* monoclinic Y4AlO6(AsO4) in Cc, no. 9: r2SCAN0 net spin moment 0.00 μB per atom
* triclinic Cs5Ge3 in P1, no. 1: r2SCAN meta-GGA (remark: the magnetic order is undecided) maximum local magnetic moment 0.04 Bohr magnetons, magnetic polarization J 0.01 T, magnitude of the spin polarisation of the Fermi-level density of states 14 %